Computed values

We ran r2SCAN on ordered Al0.625In0.125Ga0.25P0.25As0.75 (Cm, monoclinic) and found that its mean separation ⟨d⟩ between indium and its 4 closest neighbors is 2.555 Å and its mean separation ⟨d⟩ between aluminum and its 4 closest neighbors is 2.439 Å. When Pb2GeO4 (Fddd, orthorhombic) is calculated with r2SCAN, the directionally averaged hole effective mass (harmonic mean) is 0.988 m0 and the highest phonon frequency at q = 0 for the cell used in the calculation is 735.9 cm-1. We ran MACE-MPA-0 (machine-learned potential) on Fe3Al4(100) surface (I4/mmm, tetragonal) (4.5 Å thick film) and found that its surface formation energy is 1.86 J m-2. We ran r2SCAN on Pb2Si2GeC3 (Amm2, orthorhombic) (remark: doubtful: the cell and its end members may not have kept one structure) and found that its energy of mixing ΔE_mix (reference states: PbSiGe2 and PbSiC2, both in space group Amm2) is 57.99 meV atom⁻¹.